Within r2SCAN, an O atom (bonded to 2 In, 1 Ga and 1 Zn at 1.89 to 2.30 Å) in non-crystalline InGaZnO4 (no defects, quench #1) (remark: such values missed their lab check; a learned potential made the glass) is found to have a quadrupole coupling C_Q of ¹⁷O of -2.76 MHz and a field-gradient asymmetry η of 0.73.